Computed values

compound	system	functional	remark	result
amorphous multicomponent oxide with In, Ga and Zn cations in a mole ratio of 3:1:2	O atom (bonded to 3 In and 1 Ga; 3.26 Å from the defect) at an O vacancy holding one H (charge +1; as H on metal; the missing O was bonded to 2 In, 1 Ga and 1 Zn; nearest metals In at 2.0 Å, In at 2.2 Å, Ga at 2.3 Å, Zn at 2.9 Å and Ga at 3.3 Å)	r²SCAN	such values missed their lab check; a learned potential made the glass; the sign means little, as η is near 1	quadrupole coupling C_Q of ¹⁷O 3.48 MHz; field-gradient asymmetry η 0.98
a-In-Zn-O (cation ratio In:Zn = 1:5)	O atom (bonded to 4 Zn at 1.93 to 2.07 Å), melt-quench model no. 2, without defects	r²SCAN	such values missed their lab check; a learned potential made the glass	quadrupole coupling C_Q of ¹⁷O -1.39 MHz; field-gradient asymmetry η 0.70
a-In-Ga-O (cation ratio In:Ga = 3:1)	O atom (bonded to 4 In; 3.46 Å from the defect) at interstitial H (charge -1; as a hydroxyl; nearest metals Ga at 2.5 Å, Ga at 2.5 Å, In at 2.5 Å, In at 2.6 Å and In at 2.7 Å)	HSE06 on r²SCAN geometries	such values missed their lab check; a learned potential made the glass; metals trap two of the electrons, and in HSE06 such forms are almost never as stable as charge +1	quadrupole coupling C_Q of ¹⁷O 5.14 MHz
amorphous multicomponent oxide with In, Ga and Zn cations in a mole ratio of 1:3:6	O atom (bonded to 1 Ga and 3 Zn; 3.62 Å from the defect) at interstitial H (charge -1; as H on metal; nearest metals Zn at 1.6 Å, Zn at 1.7 Å, Zn at 2.7 Å, Zn at 3.0 Å and Zn at 3.0 Å)	LAK on r²SCAN geometries	such values missed their lab check; a learned potential made the glass; usually not the lowest form at this charge	quadrupole coupling C_Q of ¹⁷O -2.97 MHz